harmonic transition-state theory on rev-vdW-DF2 run on MoO(OH)Br2* → MoOBr2* + OH* on Mo(321) (remark: this method missed its lab check on barriers; further bonds break past the saddle) finished: log10 k_f(200 °C) in s⁻¹ = 10.3, log10 k_f(300 °C) in s⁻¹ = 10.8, log10 k_f(400 °C) in s⁻¹ = 11.1
harmonic transition-state theory on RPBE//rev-vdW-DF2 run on N2O(ads) → N2(ads) + O(ads) on the Ru(0001) surface finished: log10 k_f(200 °C) in s⁻¹ = 11.7, log10 k_f(300 °C) in s⁻¹ = 11.9, log10 k_f(400 °C) in s⁻¹ = 12.0, log10 of the backward rate constant in site⁻¹ s⁻¹ at 300 °C and unit coverages = -15.5, common logarithm of the reaction probability per molecule striking the surface from the gas at 300 °C = -3.0
harmonic transition-state theory on RPBE//rev-vdW-DF2 run on breakdown of (CH3)2NNH2* into N(CH3)2* and NH2* on an Ir(111) surface carrying a preadsorbed F layer of 9.7 atoms per nm², in-plane cell area 1.03 nm² (remark: the barrier may be too low, as DFT didn't follow the whole path) finished: log10 k_f(200 °C) in s⁻¹ = 4.9, log10 k_f(300 °C) in s⁻¹ = 6.5, log10 k_f(400 °C) in s⁻¹ = 7.5, log10 of the backward rate constant in site⁻¹ s⁻¹ at 300 °C and unit coverages = 3.9
harmonic transition-state theory on optB88-vdW//rev-vdW-DF2 run on reaction RhCp(CO)2* → Rh(CO)2* + (Cp)* on Rh(211) (remark: the same calculation in rev-vdW-DF2 missed its lab check on barriers; a bond is so stretched that an adsorbate may be little more than its pieces; it probably has a faster way to split; no saddle was found on the path) finished: log10 k_f(200 °C) in s⁻¹ = 11.6, log10 k_f(300 °C) in s⁻¹ = 12.1, log10 k_f(400 °C) in s⁻¹ = 12.5